First-principles data

| crystal | symmetry | method | remark | energy of mixing ΔE_mix (reference states: CdHg3Se4 and CdHg3S4, both in space group P-43m) [meV/atom] |
|---|---|---|---|---|
| CdHg3SeS3 | R3m | GGA-PBEsol | - | 3.886 |
| CdHg3Se2S2 | Cmm2 | HSE | doubtful: it includes the strain energy of another functional's geometry | 5.620 |